trigonal In<sub>4</sub>Se<sub>3</sub>S (space group P3m1) was studied in PBE+D3(BJ), where its hole mass (harmonic mean over directions) equals 0.168 m_e, its shear modulus (Hill average) equals 13.11 GPa, its Young's modulus (Hill average) equals 33.72 GPa, its elastic constant C11 equals 64.36 GPa and its elastic constant C12 equals 21.43 GPa.
trigonal InGa<sub>2</sub>P<sub>3</sub> (space group P3m1) (biaxially strained by -2.25% in the (0001) plane) was studied in optB88-vdW, where its hole mass (harmonic mean over directions) equals 0.217 m_e.
rhombohedral SiGe (space group R-3m) (biaxially strained by +1.5% in the (0001) plane) was studied in LAK, where its hole mass (harmonic mean over directions) equals 0.157 m_e.
Li2CaSrH6 (space group P4/mmm) was studied in DFT-PBE (remark: doubtful), where its hole mass (harmonic mean over directions) equals 0.317 m_e.
Within vdW-DF-C09, SnSi4C5 (space group I-4m2) (remark: doubtful) is found to have a hole mass (harmonic mean over directions) of 0.535 m_e.
monoclinic BiMgSbSe<sub>4</sub> (space group C2/m) (-1% strain applied along the [100] axis) was studied in DFT-PBEsol (remark: doubtful: the differences between the cells may be largely numerical noise or rounding), where its hole mass (harmonic mean over directions) equals 1.087 m_e.
Ca2MgH4P2O10 (space group P-1) (-1% biaxial strain in the (001) plane) was studied in vdW-DF-C09, where its hole mass (harmonic mean over directions) equals 2.886 m_e.
Within DFT-PBEsol, cubic PbZrBa<sub>2</sub>O<sub>6</sub> (space group Fm-3m) (biaxially strained by -1% in the (001) plane) (remark: doubtful) is found to have a hole mass (harmonic mean over directions) of 1.254 m_e.
Within mBJ, rhombohedral TiSi<sub>4</sub>C<sub>5</sub> (space group R3m) is found to have a hole mass (harmonic mean over directions) of 0.786 m_e.
Within DFT-PBEsol, AlVO4 (space group I-4m2) (remark: doubtful) is found to have a hole mass (harmonic mean over directions) of 1.899 m_e.
Within PBE+D3(BJ), trigonal LiNaS<sub>2</sub> (space group P3m1) (+1.5% biaxial strain in (0001), no Poisson relaxation) is found to have a hole mass (harmonic mean over directions) of 1.520 m_e.
A 2D slab of InBiSeTe<sub>2</sub> was studied in rSCAN, where its hole mass (harmonic mean over directions) equals 0.259 m_e.
Within rSCAN, rhombohedral Al<sub>5</sub>PSb<sub>4</sub> (space group R3m) is found to have a hole mass (harmonic mean over directions) of 0.216 m_e.
tetragonal CdY<sub>2</sub>S<sub>4</sub> (space group I-42d) was studied in DFT-PBE, where its hole mass (harmonic mean over directions) equals 0.904 m_e.
Within DFT-PBE, hexagonal NbCo<sub>3</sub>Li<sub>2</sub>O<sub>8</sub> (space group P6<sub>3</sub>mc) (+2.4% strain applied along the [11-20] axis) (remark: doubtful) is found to have a hole mass (harmonic mean over directions) of 3.972 m_e.
trigonal Al<sub>3</sub>Ga<sub>2</sub>YN<sub>6</sub> (space group P3m1) was studied in DFT-PBE, where its hole mass (harmonic mean over directions) equals 1.030 m_e.
Within GFN1-xTB (tight binding), rhombohedral GeSi<sub>4</sub>C<sub>5</sub> (space group R3m) (+3% biaxial strain in (0001), no Poisson relaxation) is found to have a hole mass (harmonic mean over directions) of 0.780 m_e, an energy relative to the unstrained cell of 30.38 meV/atom and a mean in-plane stress, positive in tension of 13.24 GPa.
Within DFT-PBEsol, tetragonal perovskite lead titanate (biaxially strained by +1% in the (110) plane) is found to have a hole mass (harmonic mean over directions) of 0.494 m_e, an energy relative to the unstrained cell of 1.422 meV/atom and a mean in-plane stress, positive in tension of 1.845 GPa.
tetragonal BiSc<sub>2</sub>O<sub>4</sub>I (space group P4/mmm) was studied in mBJ, where its hole mass (harmonic mean over directions) equals 1.528 m_e.
21R-silicon carbide (+2.25% shear deformation between [0001] and [1-100]) was studied in GFN1-xTB (tight binding), where its hole mass (harmonic mean over directions) equals 0.941 m_e. As measured, unstrained SiC (6H, P63mc) has a hole mass of 1 m_e.
Within DFT-PBE, tetragonal SnHf<sub>2</sub>SiO<sub>8</sub> (space group I-4m2) is found to have a hole mass (harmonic mean over directions) of 3.572 m_e, a shear modulus (Hill average) of 61.33 GPa, a Young's modulus (Hill average) of 166.6 GPa, an elastic constant C11 of 272.7 GPa and an elastic constant C12 of 147.8 GPa.
Within GLLB-SC, rhombohedral TlGeI<sub>3</sub> (space group R3m) (-0.8% strain applied along the [0001] axis) is found to have a hole mass (harmonic mean over directions) of 0.203 m_e.
A 2D slab of Bi<sub>2</sub>PbSe<sub>4</sub> (uniaxially strained in-plane by +3%, normal to a shortest lattice vector) was studied in DFT-r2SCAN, where its hole mass (harmonic mean over directions) equals 0.798 m_e, its energy relative to the unstrained cell equals 5.072 meV/atom and its uniaxial stress, positive in tension equals 2.523 N/m.
Within DFT-r2SCAN, tetragonal Pb<sub>5</sub>STe<sub>4</sub> (space group I4/mmm) (biaxially strained by +1.5% in the (001) plane) is found to have a hole mass (harmonic mean over directions) of 0.143 m_e, an energy relative to the unstrained cell of 5.454 meV/atom and a mean in-plane stress, positive in tension of 1.695 GPa.